Zn15Ag4Pd (P4/mmm) by r2SCAN meta-GGA => ρλ product along the least favorable axis 10.8 ×10⁻¹⁶ Ω m²
In12ScSr3 (P4/mmm) by r2SCAN meta-GGA => ρλ product along the least favorable axis 16.5 ×10⁻¹⁶ Ω m²
BiPd5Ca2 (I4mm) by r2SCAN meta-GGA => ρλ product along the least favorable axis 16.9 ×10⁻¹⁶ Ω m²
AgTi2C (P63/mmc) by r2SCAN meta-GGA => ρλ product along the least favorable axis 24.3 ×10⁻¹⁶ Ω m², transport spin polarization 7 %
AgPtY (P-1) by r2SCAN meta-GGA => ρλ product along the least favorable axis 24.4 ×10⁻¹⁶ Ω m²
NiMg8 (I4/mmm) by r2SCAN meta-GGA => ρλ product along the least favorable axis 14.3 ×10⁻¹⁶ Ω m²
Hf2Ti2Nb3 (R-3m) by r2SCAN meta-GGA => ρλ product along the least favorable axis 16.4 ×10⁻¹⁶ Ω m²
SbAs (C2/m) by r2SCAN+rVV10 => ρλ product along the least favorable axis 287 ×10⁻¹⁶ Ω m²
La6SiAs2Te3 (C2/m) by r2SCAN+rVV10 => ρλ product along the least favorable axis 31.6 ×10⁻¹⁶ Ω m²
Ru2YLaSi2 (P4mm) by r2SCAN meta-GGA => ρλ product along the least favorable axis 21.6 ×10⁻¹⁶ Ω m²
BiRh6Mg5 (Cmmm) by r2SCAN meta-GGA => ρλ product along the least favorable axis 14.2 ×10⁻¹⁶ Ω m²
Zr4AuC2Bi (P-6m2) by r2SCAN meta-GGA => ρλ product along the least favorable axis 24.2 ×10⁻¹⁶ Ω m²
PdPtP (Pnma) by r2SCAN meta-GGA => ρλ product along the least favorable axis 20.7 ×10⁻¹⁶ Ω m²
BiAl2Ga4 (C2/m) by r2SCAN meta-GGA => ρλ product along the least favorable axis 11.4 ×10⁻¹⁶ Ω m²
HfCaSb2 (R-3m) by r2SCAN+rVV10 => ρλ product along the least favorable axis 71.2 ×10⁻¹⁶ Ω m²
Ag6CaSr2 (P6/mmm) by r2SCAN meta-GGA => ρλ product along the least favorable axis 23.4 ×10⁻¹⁶ Ω m²
SnIn2Mg (P4mm) by r2SCAN meta-GGA => ρλ product along the least favorable axis 10.4 ×10⁻¹⁶ Ω m²
Ga2InSr6 (Immm) by r2SCAN meta-GGA => ρλ product along the least favorable axis 56.9 ×10⁻¹⁶ Ω m², transport spin polarization -25 %
Hg3Gd (P63/mmc) by r2SCAN meta-GGA => ρλ product along the least favorable axis 16.9 ×10⁻¹⁶ Ω m²
AlZn2Mg5Ca2 (P4/mbm) by r2SCAN meta-GGA => ρλ product along the least favorable axis 17.0 ×10⁻¹⁶ Ω m²
Sr2Ga3Si (P-6m2) by r2SCAN meta-GGA => ρλ product along the least favorable axis 92.5 ×10⁻¹⁶ Ω m²
Ti3Ta (Cmcm) by r2SCAN meta-GGA => ρλ product along the least favorable axis 11.9 ×10⁻¹⁶ Ω m²
Sn4Ag3CuSr2 (P-4m2) by r2SCAN meta-GGA => ρλ product along the least favorable axis 21.2 ×10⁻¹⁶ Ω m²
CaCoNb2N4 (Cmcm) by r2SCAN meta-GGA => ρλ product along the least favorable axis 304 ×10⁻¹⁶ Ω m²